Computed values

crystal & space group & system & method & E$_{strained}$ − E$_{unstrained}$ [meV/atom] & mean in-plane stress (negative in compression) [GPa] \\
\hline
LaMnNP & P4/nmm, #129 & biaxial ε$_{∥}$ = -1.5%, (001) plane & MACE-MPA-0 (machine-learned potential) & 5.158 & -3.902 \\